DFT results

Compound, System, Functional, Remark, Result
Al2O3/Al0.25Ga0.75N(0001) with N_O near the interface, "interface 2 between Al0.25Ga0.75N (N face, (000-1)) and amorphous Al2O3, 2.9 Å into the Al2O3, 3 Al nearest neighbours", TASK, one site in one model; includes a wider rearrangement of the stack; not converged with the cell's size; its depth differs with its charge; the same calculation in HSE06 missed its lab check, U_eff (q = +2) 0.89 eV
H interstitial near the amorphous La2O3/amorphous SiO2 interface, "3.1 Å from interface 1 in a-La2O3, coordinated by 1 La and 1 O in the +1 charge state and by 3 La in the -1 charge state", r2SCAN, "one site in one model; the H stays a proton, with its electrons on the stack's own atoms; the same calculation in HSE06 missed its lab check", U_eff (q = 0) -1.46 eV
C_i near the SiO2/4H-SiC(1-100) interface, "in amorphous SiO2, 5.7 Å from interface 1, coordinated by 1 O and 1 Si in charge state +2 and by 1 O and 2 Si in charge state -2", HSE06, one site in one model; includes a wider rearrangement of the stack; its depth differs with its charge; this method missed its lab check, U_eff (q = +1) -0.06 eV
H interstitial near the amorphous HfO2/amorphous Al2O3 interface, "2.7 Å inside a-HfO2 from interface 1, coordinated by 1 O (q = +1) or 2 Hf (q = -1)", r2SCAN, "one site in one model; includes a wider rearrangement of the stack; the H stays a proton, with its electrons on the stack's own atoms; its depth differs with its charge; the same calculation in HSE06 missed its lab check", U_eff (q = 0) -2.72 eV
Ga_Si near the interface of the SiO2-capped polar faces of Al0.25Ga0.75N, "Al0.25Ga0.75N(000-1)/a-SiO2, N face, interface 2, 1.2 Å into a-SiO2, site coordinated by 1 N + 3 O", HSE06, one site in one model; includes a wider rearrangement of the stack; involves a charge at which the stack's own anions bond to each other; this method missed its lab check, U_eff (q = 0) -1.51 eV